Task: estimate the r²SCAN result for Ta4Re2AlGe (P4/mmm) (no spin).
Answer: calculated density 15.25 g/cm^3, atomization energy per atom 6.84 eV atom⁻¹ and electronic density of states at the Fermi level N(E_F) 0.80 per eV per atom

Q: What does r²SCAN give for N4ThTi2 (Pbcn)?
A: The calculated density is 6.99 g/cm^3, the decomposition energy ΔE_d (compound minus competing phases) is 31 meV atom⁻¹ and the atomization energy per atom is 6.65 eV atom⁻¹.